DFT results

ordered Ga₀.₅Al₀.₅As₀.₅Sb₀.₅ in P3m1, no. 156 | r²SCAN | electron effective mass m*: 0.16 m0
Ca₂IN in R-3m, no. 166, -3% axial strain in the [11-20] direction | PBEsol | mean atomic volume: 22 A^3/atom